{"formula": "O vacancy near the interfaces of HfO2 over SiO2 on Si(001)", "case": "0.8 Å into the amorphous SiO2 from interface 3, the second interface of SiO2 with HfO2, total charge +1, reaction: H in the O vacancy → the vacancy + H on a nearby anion", "xc": "HSE06 + transition-state theory with a kT/h prefactor", "remark": "one path at one site in one model; the products have a lower arrangement; not checked against measurements", "log10 kr (s⁻¹, ZPE-corrected, T = 125 °C)": 10.4, "log10 kr (s⁻¹, ZPE-corrected, T = 400 °C)": 11.7}
{"formula": "host-network oxygen near the interface of a-InGa3Zn2O8 covered by a-Al2O3", "case": "4.0 Å into the amorphous InGa3Zn2O8 from interface 1, total charge +1, reaction: O-H → H on another O, sought towards the channel's middle", "xc": "HISS + transition-state theory with a kT/h prefactor", "remark": "one path at one site in one model; the products have a lower arrangement; not checked against measurements", "log10 kr (s⁻¹, ZPE-corrected, T = 125 °C)": 4.4, "log10 kr (s⁻¹, ZPE-corrected, T = 400 °C)": 8.1}